| Compound | Space group | System | Theory | Computed bandgap energy [eV] |
|---|---|---|---|---|
| Ti5MoZn4 | P4/mmm | (110) surface, 8.9 Å film | HSE06 | 0.00 |
| ClCs2HO | - | (010)-cut slab, ~9 Å thick, indexed on the ordered crystal's axes, outermost Cs replaced by Rb | HSE06 | 4.66 |
| bismuth indate | R3c | (11-20)-oriented surface, film thickness 11.7 Å | HISS+SOC | 3.98 |
| GeO4Ti | I-4m2 | (100)-oriented surface, film thickness 3.7 Å | HSE06 | 5.18 |
| VPd11 intermetallic | Cmmm | - | HSEsol | 0.00 |
| TaMnCo2 intermetallic | Fm-3m | - | HISS | 0.00 |
| TaPt2Ni intermetallic | Pmmn | (100)-oriented surface, film thickness 8.8 Å | HSE06 | 0.00 |
| Nb2W2Mo | Fmm2 | (110) surface, 6.5 Å film | HISS | 0.00 |